crystal, case, functional, remark, transition-state energy relative to the adsorbed reactant [eV]
"Rh(acac)3* -> Rh(CH3C(O)CHC(CH2)O)(acac)2* + H* on Rh(211), B precoverage 11.2 per nm²", "1.78 nm² cell, acac: acetylacetonate", RPBE//rev-vdW-DF2, "the surface itself rearranges; the reactant is unbound in this method, so this means little", 0.95